Simulation summary

LDA run on La₄As₃S (Cmmm, orthorhombic) finished: shear modulus = 46 GPa, Young's modulus = 115 GPa
r2SCAN run on Cu2MgSiSeS3 (Pmn21) finished: shear modulus = 29 GPa, Young's modulus = 77 GPa
r²SCAN+U run on magnesium orthovanadate (Mg₃V₂O₈) (Cmce, orthorhombic) finished: shear modulus = 71 GPa, Young's modulus = 178 GPa
r²SCAN+rVV10 run on Bi₃Se₄Br (C2/m, monoclinic) finished: shear modulus = 16 GPa, Young's modulus = 42 GPa
r²SCAN+U run on V₄Ni₂O₉ (Cc, monoclinic) finished: shear modulus = 89 GPa, Young's modulus = 233 GPa
r2SCAN run on LiMgCr4Se8 (F-43m) finished: shear modulus = 16 GPa, Young's modulus = 43 GPa
r²SCAN+rVV10 run on Pd₂LaGeSb (P4/nmm, tetragonal) finished: shear modulus = 38 GPa, Young's modulus = 104 GPa
r2SCAN run on CoCaIO₆ (P312, trigonal) finished: shear modulus = 63 GPa, Young's modulus = 161 GPa
r²SCAN+rVV10 run on GaAl3O6 (P-1) finished: shear modulus = 104 GPa, Young's modulus = 267 GPa
r²SCAN+rVV10 run on Bi₃SbSe₆ (P2₁/m, monoclinic) finished: shear modulus = 15 GPa, Young's modulus = 39 GPa
r²SCAN+rVV10 run on Cd₂GeS₄ (I4̄2m, tetragonal) finished: shear modulus = 14 GPa, Young's modulus = 36 GPa
r2SCAN run on SnZn₂Pt₅ (I4/mmm, tetragonal) finished: shear modulus = 52 GPa, Young's modulus = 143 GPa
r2SCAN run on Ti2WIn (Fm-3m) finished: shear modulus = 52 GPa, Young's modulus = 141 GPa
r2SCAN run on Hf₃N (P6₃22, hexagonal) finished: shear modulus = 86 GPa, Young's modulus = 219 GPa
r2SCAN run on Ga₄SrLi (P6/mmm, hexagonal) finished: shear modulus = 25 GPa, Young's modulus = 63 GPa
r2SCAN run on SnGaAu (P4/nmm, tetragonal) finished: shear modulus = 13 GPa, Young's modulus = 36 GPa